Simulation summary

* Cd3SeS2 (Imm2): r2SCAN cell volume per atom 26.5 Å3/atom
* ScSbSe2Te (R3m): MACE-MPA-0+D3(BJ) (machine-learned potential) cell volume per atom 26.3 Å3/atom
* zinc-blende SiC, (110)-oriented surface, slab thickness 15.5 Å, H-passivated: PBE excess energy per unit surface area vs. the bulk and free H2 molecules -0.093 J/m²
* Ti-W-Rh compound TiWRh2 (P4/mmm), (110)-oriented surface, 5.9 Å thick: r2SCAN work function 4.39 eV
* TaMo2SbN2 (P4mm): PET-OMAD-S (machine-learned potential) (remark: doubtful: the cell is unstable against strain in DFT) elastic constant C44 34.01 GPa, Poisson's ratio (Voigt–Reuss–Hill average) 0.355, polycrystalline longitudinal elastic wave velocity v_l 5.447 km s⁻¹, aggregate shear-wave velocity V_S 2.582 km s⁻¹, θ_D from the mean sound velocity 366.9 K
* ruthenium molybdenum iridium silicide (RuMoIr2Si8) (P2/m): PBE (remark: doubtful: it includes the strain energy of another functional's geometry) alloy formation enthalpy from the Cmmm parent compounds RuMo3Si8 and RuIr3Si8 89.51 meV atom⁻¹
* Co-Ag-Cu compound CoAgCu (I4mm), (110)-oriented surface, 9.2 Å thick: PW91 (remark: doubtful: it includes the strain energy of another functional's geometry) E_surf 1.38 J/m²
* lanthanum nickel phosphide (LaNi2P2) (I4/mmm): PBEsol D(E) averaged from about 0.4 eV below to about 0.4 eV above E_F 0.432 states/eV per atom
* ordered Ge0.5Sn0.5O2 (Cmmm), (010)-oriented surface, 10.0 Å thick: PBE E_surf 1.01 J/m²
* Ga4Al2Sb3As3 (Cm), (010)-oriented surface, 18.8 Å thick: PBE ionization energy 4.50 eV
* Ga2LuAlO6 (R3): PBE (remark: doubtful: it includes the strain energy of another functional's geometry) formation energy from the elements -2.51 eV per atom
* MnZn (Pm-3m), neutral Zn-on-Mn antisite, 32-atom cell, Zn-rich: MACE-MPA-0 (machine-learned potential) E_form 0.01 eV